Calculated properties

At the PET-OMat-S (machine-learned potential) level, Fe6 Ni2 Pt1(001) surface (C2/m) (10.5 Å thick film) shows an E<sub>surf</sub> of 2.42 J/m².